crystal & space group & system & experiment & method & result \\
\hline
Al$_6$CuAuHf$_4$ & #12 & - & - & PBEsol & unit-cell parameter a 8.886 Å; length of lattice vector b 5.253 Å; unit-cell edge length c 9.092 Å; crystal density 9.466 g cm⁻³; average nearest-neighbour interatomic distance 2.700 Å; interaxial angle β in the conventional cell 110.1 degrees \\
Zr$_2$SrBaO$_6$ & #38 & - & - & PBEsol & unit-cell parameter a 8.318 Å; length of lattice vector b 5.884 Å; unit-cell edge length c 5.898 Å; crystal density 5.792 g cm⁻³; average nearest-neighbour interatomic distance 2.212 Å \\
SnTi$_2$Ba$_3$O$_9$ & #65 & - & - & r2SCAN & unit-cell parameter a 5.708 Å; length of lattice vector b 17.12 Å; unit-cell edge length c 4.049 Å; crystal density 6.465 g cm⁻³; average nearest-neighbour interatomic distance 2.154 Å; minimum first-shell distance around Ba 2.774 Å \\
NiCoFe$_2$B$_2$ & #28 & under biaxial strain of +1.5% in the (001) plane & - & PBEsol & unit-cell parameter a 4.253 Å; length of lattice vector b 5.018 Å; unit-cell edge length c 4.885 Å; crystal density 7.994 g cm⁻³; average nearest-neighbour interatomic distance 2.117 Å; minimum first-shell distance around Ni 2.130 Å \\
Zr$_2$SSe$_2$Te & #156 & - & - & PBE+D3(BJ) & unit-cell parameter a 3.681 Å; unit-cell edge length c 25.26 Å; crystal density 5.603 g cm⁻³; average nearest-neighbour interatomic distance 2.688 Å; minimum first-shell distance around Te 2.913 Å; first-shell Te bond distance (max.) 2.929 Å \\
Sn$_2$Si$_3$Ge$_4$C & #156 & at a pressure of 8 GPa & - & PBE & unit-cell parameter a 3.802 Å; unit-cell edge length c 16.20 Å; crystal density 5.109 g cm⁻³; average nearest-neighbour interatomic distance 2.295 Å; minimum first-shell distance around Sn 2.508 Å; first-shell Sn bond distance (max.) 2.571 Å \\
ordered Ga$_{0.5}$Al$_{0.5}$N & #156 & under biaxial strain of -0.8% in the (0001) plane & - & PBE & unit-cell parameter a 3.146 Å; unit-cell edge length c 5.162 Å; crystal density 4.680 g cm⁻³; average nearest-neighbour interatomic distance 1.915 Å; minimum first-shell distance around Al 1.905 Å; first-shell Al bond distance (max.) 1.909 Å \\
Co$_3$SeSn$_2$S & #160 & - & - & PBEsol & unit-cell parameter a 5.320 Å; unit-cell edge length c 13.26 Å; crystal density 8.047 g cm⁻³; average nearest-neighbour interatomic distance 2.300 Å \\
ordered Pt$_3$Ga$_{0.5}$Al$_{0.5}$ & #123 & at a pressure of 1.5 GPa & - & PBEsol & unit-cell parameter a 3.874 Å; unit-cell edge length c 7.745 Å; crystal density 18.10 g cm⁻³; average nearest-neighbour interatomic distance 2.727 Å; ⟨d⟩ from the Pt site to its 12 NNs 2.739 Å \\
Al$_2$Au$_2$Pr & #129 & under biaxial strain of -1.5% in the (110) plane & - & PBEsol & unit-cell parameter a 4.374 Å; unit-cell edge length c 10.22 Å; crystal density 10.00 g cm⁻³; average nearest-neighbour interatomic distance 2.662 Å; minimum first-shell distance around Au 2.458 Å; first-shell Au bond distance (max.) 2.560 Å \\
Mo2Ru3 & R-3m & - & - & PBE & unit-cell parameter a 2.746 Å; unit-cell edge length c 33.66 Å; crystal density 11.22 g cm⁻³; average nearest-neighbour interatomic distance 2.738 Å \\
ordered WS$_{1.25}$Se$_{0.75}$ & #8 & Cm ordering, 50% unlike pairs & - & r²SCAN+D3(BJ) & unit-cell parameter a 25.95 Å; length of lattice vector b 3.217 Å; unit-cell edge length c 5.566 Å; crystal density 8.274 g cm⁻³; average nearest-neighbour interatomic distance 2.433 Å; interaxial angle β in the conventional cell 102.0 degrees \\
WC & Cmcm & - & WC (P-6m2): density 15.63 g/cm³ (given as specific gravity) & PBEsol & unit-cell parameter a 3.024 Å; length of lattice vector b 9.788 Å; unit-cell edge length c 2.967 Å; crystal density 14.81 g cm⁻³; average nearest-neighbour interatomic distance 2.124 Å; minimum first-shell distance around C 2.124 Å \\
Ti$_3$NbSi$_2$Ge$_2$ & #47 & ε_[001] = +1%, uniaxial & - & r2SCAN & unit-cell parameter a 3.616 Å; length of lattice vector b 4.568 Å; unit-cell edge length c 7.556 Å; crystal density 5.828 g cm⁻³; average nearest-neighbour interatomic distance 2.608 Å; minimum first-shell distance around Ti 2.592 Å \\
V$_2$TiHfO$_8$ & #8 & under biaxial strain of +1.2% in the (010) plane & - & PBEsol & unit-cell parameter a 10.67 Å; length of lattice vector b 3.824 Å; unit-cell edge length c 7.566 Å; crystal density 5.276 g cm⁻³; average nearest-neighbour interatomic distance 1.863 Å; minimum first-shell distance around Hf 1.990 Å \\
1T-TiSe2 & P-3m1 & +1.5% biaxial strain in the (0001) plane & unstrained TiSe2 (P-3m1): a = 3.533 Å; unstrained TiSe2 (hexagonal, P-3m1): density 5.26 g/cm³ & PBE+D3(BJ) & unit-cell parameter a 3.534 Å; unit-cell edge length c 5.813 Å; crystal density 5.436 g cm⁻³; average nearest-neighbour interatomic distance 2.551 Å; minimum first-shell distance around Ti 2.551 Å; first-shell Ti bond distance (max.) 2.551 Å \\
Ni$_3$MgNa$_4$F$_{12}$ & #65 & - & - & PBE+U & unit-cell parameter a 7.945 Å; length of lattice vector b 15.89 Å; unit-cell edge length c 3.979 Å \\
K6ZnTe4 & P6_3mc & - & - & PBE & unit-cell parameter a 10.98 Å; unit-cell edge length c 8.476 Å; crystal density 3.040 g cm⁻³; average nearest-neighbour interatomic distance 3.179 Å; minimum first-shell distance around Zn 2.756 Å; first-shell Zn bond distance (max.) 2.756 Å \\
CrTiO$_3$ & #155 & under biaxial strain of +3% in the (0001) plane & - & PBE & unit-cell parameter a 5.141 Å; unit-cell edge length c 13.70 Å; crystal density 4.698 g cm⁻³; average nearest-neighbour interatomic distance 2.018 Å; minimum first-shell distance around Cr 2.005 Å; first-shell Cr bond distance (max.) 2.052 Å \\
Fe7O8 & R-3m & - & - & PBEsol & unit-cell parameter a 5.843 Å; unit-cell edge length c 14.97 Å; crystal density 5.839 g cm⁻³; average nearest-neighbour interatomic distance 2.067 Å; minimum first-shell distance around Fe 2.042 Å; first-shell Fe bond distance (max.) 2.112 Å \\
Be3Zn3S4Se2 & Cm & - & - & PBE & unit-cell parameter a 6.448 Å; length of lattice vector b 11.17 Å; unit-cell edge length c 6.453 Å; crystal density 3.860 g cm⁻³; average nearest-neighbour interatomic distance 2.190 Å; interaxial angle β in the conventional cell 109.4 degrees \\
Co$_2$LaCeSi$_2$ & #99 & - & - & PBEsol & unit-cell parameter a 3.983 Å; unit-cell edge length c 6.910 Å; crystal density 6.863 g cm⁻³; average nearest-neighbour interatomic distance 2.522 Å; minimum first-shell distance around Co 2.296 Å; first-shell Co bond distance (max.) 2.323 Å \\
ordered Mg$_{0.4}$Zn$_{0.6}$O & #160 & under biaxial strain of -1.6% in the (0001) plane & - & PBE & unit-cell parameter a 3.217 Å; unit-cell edge length c 40.38 Å; crystal density 4.471 g cm⁻³; average nearest-neighbour interatomic distance 1.984 Å; minimum first-shell distance around Mg 1.968 Å; first-shell Mg bond distance (max.) 1.990 Å \\
Al2GaPAs2 & Immm & at 2 GPa & - & PBEsol & unit-cell parameter a 3.578 Å; length of lattice vector b 5.152 Å; unit-cell edge length c 11.23 Å; crystal density 4.885 g cm⁻³; average nearest-neighbour interatomic distance 2.534 Å \\